Calculated properties

When O atom transfer from adsorbed MoOBr₄ to the Si-terminated Mo₅Si₃(110) surface, leaving MoBr₄* is calculated with harmonic transition-state theory on RPBE//rev-vdW-DF2 (remark: the barrier may be far too high, as the path may not begin at the reactant's lowest pose), the log10 of the forward rate constant in s⁻¹ at 200 °C is 4.3, the log10 of the forward rate constant in s⁻¹ at 300 °C is 5.8, the log10 of the forward rate constant in s⁻¹ at 400 °C is 6.9, the log10 of the site-normalized backward rate constant in s⁻¹ at unit coverages, 300 °C is 1.2 and the log10 of the reactive sticking coefficient at 300 °C is 0.0.